Simulation summary

h-BN (P63/mmc), N on B's site next to O on N's site, at the measured lattice, charge -1, atom: B with 1 O at 1.37 Å and 2 N at 1.45 Å, 1.4 Å from the defect; PBEsol ΔSCF on r2SCAN geometries (remark: such values missed their lab check, which had only other elements); B 1s core-level shift relative to the perfect crystal: -0.63 eV
fluorine-passivated Si(111) surface with one F per outermost Si atom, B atom (in BCl2; bonded to 2 Cl, and to F of the surface) of reacted BCl3 (split into BCl2F (with F from the slab, with no bond to the surface) and Cl (on Si)), adsorbate coverage of 0.87 per nm²; r2SCAN ΔSCF on r2SCAN+rVV10 geometries (remark: not checked against measurements; an idealized termination; other products may be lower); B 1s core-level shift with respect to B bound to 3 Cl atoms in gaseous BCl₃: -0.08 eV; initial-state contribution to the B 1s core-level shift relative to B bonded to 3 Cl in gas-phase BCl₃: 0.28 eV; screening term in ΔEB(B 1s) relative to B bound to 3 Cl in BCl₃(g): -0.36 eV